Calculations on CaTiP2O8 (space group C2/m) ((100) biaxial strain, ε = +1.2%) with r²SCAN yield a strong-absorption onset (α = 10 μm⁻¹) of 3.481 eV, an optical reflectivity at a wavelength of 589 nm of 10.74 %, a real refractive index (589 nm) of 1.975, an imaginary part of the refractive index at 589 nm of 0.000, a real refractive index (193 nm) of 1.690 and an imaginary part of the refractive index at 193 nm of 0.436.
Calculations on Fr2NiH4 (space group I4/mmm) with r²SCAN yield a strong-absorption onset (α = 10 μm⁻¹) of 4.168 eV, an optical reflectivity at a wavelength of 589 nm of 10.17 %, a real refractive index (589 nm) of 1.902, an imaginary part of the refractive index at 589 nm of 0.219, a real refractive index (193 nm) of 1.778 and an imaginary part of the refractive index at 193 nm of 0.558.
Calculations on Ba3As2S8 (space group P-3m1) ((0001) biaxial strain, ε = +0.75%) with HSE yield a strong-absorption onset (α = 10 μm⁻¹) of 3.986 eV, an optical reflectivity at a wavelength of 589 nm of 16.07 %, a real refractive index (589 nm) of 2.338, an imaginary part of the refractive index at 589 nm of 0.000, a real refractive index (193 nm) of 2.878 and an imaginary part of the refractive index at 193 nm of 1.281.
With r²SCAN, we obtain for CsAlSe2 (space group Immm) (under an applied pressure of 8 GPa) a strong-absorption onset (α = 10 μm⁻¹) of 4.184 eV, an optical reflectivity at a wavelength of 589 nm of 16.65 %, a real refractive index (589 nm) of 2.379, an imaginary part of the refractive index at 589 nm of 0.000, a real refractive index (193 nm) of 2.891 and an imaginary part of the refractive index at 193 nm of 1.518.
Calculations on hexagonal tungsten disilicide (space group P6222) (+2% uniaxial strain parallel to [0001]) with GGA-PBEsol yield a strong-absorption onset (α = 10 μm⁻¹) of 1.215 eV, an optical reflectivity at a wavelength of 589 nm of 54.66 %, a real refractive index (589 nm) of 5.129, an imaginary part of the refractive index at 589 nm of 2.772, a real refractive index (193 nm) of 2.270 and an imaginary part of the refractive index at 193 nm of 3.670. In the lab, unstrained WSi2 (C11b, I4/mmm) shows a refractive index of 1.159 (single crystal, at 193.7 nm, in the basal plane, reflectivity and ellipsometry).
Calculations on ZrS2O8 (space group C2/m) with DD-PBE0 yield a strong-absorption onset (α = 10 μm⁻¹) of 7.070 eV, an optical reflectivity at a wavelength of 589 nm of 6.416 %, a real refractive index (589 nm) of 1.679, an imaginary part of the refractive index at 589 nm of 0.000, a real refractive index (193 nm) of 1.925 and an imaginary part of the refractive index at 193 nm of 0.000.
With PBEsol0, we obtain for Sr2CuN2O8 (space group C2/m) a strong-absorption onset (α = 10 μm⁻¹) of 4.982 eV, an optical reflectivity at a wavelength of 589 nm of 6.413 %, a real refractive index (589 nm) of 1.678, an imaginary part of the refractive index at 589 nm of 0.000, a real refractive index (193 nm) of 1.739 and an imaginary part of the refractive index at 193 nm of 0.150.
With rev-vdW-DF2, we obtain for SiH4 (space group C2/c) (at 4 GPa) a strong-absorption onset (α = 10 μm⁻¹) of 6.035 eV, an optical reflectivity at a wavelength of 589 nm of 10.33 %, a real refractive index (589 nm) of 1.947, an imaginary part of the refractive index at 589 nm of 0.000, a real refractive index (193 nm) of 3.374 and an imaginary part of the refractive index at 193 nm of 0.629.
With GGA-PBEsol, we obtain for Na2ScBiSe2S2 (space group P2/m) ((001) biaxial strain, ε = +1.5%) a strong-absorption onset (α = 10 μm⁻¹) of 2.264 eV, an optical reflectivity at a wavelength of 589 nm of 35.50 %, a real refractive index (589 nm) of 3.940, an imaginary part of the refractive index at 589 nm of 0.172, a real refractive index (193 nm) of 1.129 and an imaginary part of the refractive index at 193 nm of 1.346.
Calculations on PZO (space group R3c) with HSE yield a strong-absorption onset (α = 10 μm⁻¹) of 4.469 eV, an optical reflectivity at a wavelength of 589 nm of 17.40 %, a real refractive index (589 nm) of 2.431, an imaginary part of the refractive index at 589 nm of 0.000, a real refractive index (193 nm) of 3.102 and an imaginary part of the refractive index at 193 nm of 1.883. When PbZrO3 (Pbam) is measured, the refractive index is 2.16 (at 589 nm, least principal value).
Calculations on SrPbZn2O2S2 (space group P3m1) (-2.4% uniaxial strain parallel to [11-20]) with DD-r2SCANH yield a strong-absorption onset (α = 10 μm⁻¹) of 4.402 eV, an optical reflectivity at a wavelength of 589 nm of 16.01 %, a real refractive index (589 nm) of 2.334, an imaginary part of the refractive index at 589 nm of 0.000, a real refractive index (193 nm) of 2.599 and an imaginary part of the refractive index at 193 nm of 0.983.
Calculations on LiCa2AgCl6 (space group R3) with LAK yield a strong-absorption onset (α = 10 μm⁻¹) of 5.844 eV, an optical reflectivity at a wavelength of 589 nm of 7.647 %, a real refractive index (589 nm) of 1.764, an imaginary part of the refractive index at 589 nm of 0.000, a real refractive index (193 nm) of 2.149 and an imaginary part of the refractive index at 193 nm of 0.298.
With N12, we obtain for epsilon-iron monosilicide (space group P213) ((110) biaxial strain, ε = -4.5%) a strong-absorption onset (α = 10 μm⁻¹) of 0.245 eV, an optical reflectivity at a wavelength of 589 nm of 48.16 %, a real refractive index (589 nm) of 3.872, an imaginary part of the refractive index at 589 nm of 2.479, a real refractive index (193 nm) of 2.840 and an imaginary part of the refractive index at 193 nm of 2.380.
With r²SCAN, we obtain for Ge2TeS3 (space group C2) (+1% uniaxial strain along [010]) a strong-absorption onset (α = 10 μm⁻¹) of 2.505 eV, an optical reflectivity at a wavelength of 589 nm of 25.48 %, a real refractive index (589 nm) of 3.039, an imaginary part of the refractive index at 589 nm of 0.013, a real refractive index (193 nm) of 1.999 and an imaginary part of the refractive index at 193 nm of 1.537.
Calculations on LuSeH (space group P-6m2) with r²SCAN yield a strong-absorption onset (α = 10 μm⁻¹) of 3.389 eV, an optical reflectivity at a wavelength of 589 nm of 27.12 %, a real refractive index (589 nm) of 3.173, an imaginary part of the refractive index at 589 nm of 0.004, a real refractive index (193 nm) of 2.174 and an imaginary part of the refractive index at 193 nm of 2.406.
With HISS, we obtain for K3Ag3SbAs (space group R3m) (under an applied pressure of 3 GPa) a strong-absorption onset (α = 10 μm⁻¹) of 2.321 eV, an optical reflectivity at a wavelength of 589 nm of 31.12 %, a real refractive index (589 nm) of 3.484, an imaginary part of the refractive index at 589 nm of 0.353, a real refractive index (193 nm) of 1.201 and an imaginary part of the refractive index at 193 nm of 1.578.